DFT results

Calculations on the point defect Zn_Si in β-trisilicon tetranitride (P63/m) (net spin 2 μB at charge 0 and 1 μB at charge -1) with HISS (remark: from an extrapolated curve; such barriers missed their lab check, and real ones can be far lower) yield a classical hole capture barrier at charge -1 from the configuration coordinate diagram of 0.04 eV.

Calculations on the point defect Sr_Hf in monoclinic hafnium(IV) oxide (net spin 0 μB at charge 0 and 1 μB at charge -1, in a metastable form at charge 0) with HISS (remark: one charge is never the lowest (negative U); such barriers missed their lab check, and real ones can be far lower) yield a classical barrier for electron capture at charge state 0 (configuration-coordinate diagram) of 0.00 eV.

With DFT-HSE06, we obtain for the Va_Si-Ge_Si complex in diamond cubic elemental silicon (net spin 1 μB at charge +1 and 0 μB at charge 0) (remark: the spin is unsure; a lower electronic state was found; from an extrapolated curve; such barriers missed their lab check, and real ones can be far lower) a classical barrier for electron capture at charge state +1 (configuration-coordinate diagram) of 0.29 eV, a ΔE_b for e⁻ capture (Marcus), initial charge state +1 of 0.21 eV and a Marcus hole-capture barrier, q = 0 of 0.03 eV.

Calculations on the point defect Fe_i in 4H-carborundum (net spin 2 μB at charge +2 and 3 μB at charge +1, in a metastable form at charge +2) with DD-r2SCAN (remark: a lower electronic state was found; such barriers missed their lab check, and real ones can be far lower) yield a classical hole capture barrier at charge +1 from the configuration coordinate diagram of 0.00 eV and a Marcus hole-capture barrier, q = +1 of 0.00 eV.